Simulation summary

LaRh(010) on TeO3(12-32) by r²SCAN+rVV10 with HSE06 band edges (remark: this method failed a lab check: a barrier's change between two metals on one substrate) → Schottky barrier to the conduction band -0.31 eV, Schottky barrier to the valence band 3.46 eV
Ga on GaAs(110) by r²SCAN with HSE06 band edges (remark: this method failed a lab check: a barrier's change between two contacts on one III–V crystal; this method failed a lab check: a barrier's change between two nitrides or other such compounds on Si or Ge) → Schottky barrier to the conduction band 0.86 eV, Schottky barrier to the valence band 0.37 eV; vs experiment: Ga on GaAs: Schottky barrier for electrons 320 meV, or 0.32 eV (single crystal, (110) face, 1e+17 carriers per cm³, n-type, metal deposited as clusters on Xe buffer layer, about 35 A coverage, approximate metal-independent value, core-level photoemission), Schottky barrier for holes 0.56 eV (single crystal, (110) face, in situ cleaved, p-type, UPS)